Crystal	Symmetry	Case	Theory	Remark	Result
Re3MoO12	P4/mmm	neutral O vacancy (site 5 of 5), 32-atom cell	r2SCAN+rVV10	-	DOS within ~0.4 eV of E$_{F}$ 0.255 states/eV per atom
AuCuSn$_{2}$	R3, rhombohedral	-	GGA-PBEsol	-	DOS within ~0.4 eV of E$_{F}$ 0.339 states/eV per atom
LiSc3	Pm-3m	-	GGA-PBEsol	doubtful	DOS within ~0.4 eV of E$_{F}$ 1.849 states/eV per atom
WGeSi	Cm	Al substituting for Ge (site 2 of 5), 1 in 15	r²SCAN	-	DOS within ~0.4 eV of E$_{F}$ 0.166 states/eV per atom
CrHf$_{2}$CN$_{2}$	P3m1, trigonal	Pb on the Hf site (next to 3 C and 3 N), 25% Pb doping	rSCAN	-	DOS within ~0.4 eV of E$_{F}$ 0.131 states/eV per atom; electron spin polarization in an energy window around E$_{F}$ 0.72 %; total spin magnetic moment of the cell 4.937 μB; largest atomic spin magnetic moment 2.582 μB
Ge$_{4}$Si$_{3}$C	R3m, rhombohedral	Al on the Si site (site 1 of 3), 1 in every 12 substituted	GGA-PBEsol	-	DOS within ~0.4 eV of E$_{F}$ 0.119 states/eV per atom
tetragonal diplatinum silicide	-	Ni on the Pt site, 1 in every 16 substituted	GGA-PBEsol	-	DOS within ~0.4 eV of E$_{F}$ 0.289 states/eV per atom
NbSi$_{7}$C$_{8}$	P3m1, trigonal	-	GFN1-xTB (tight binding)	-	DOS within ~0.4 eV of E$_{F}$ 0.221 states/eV per atom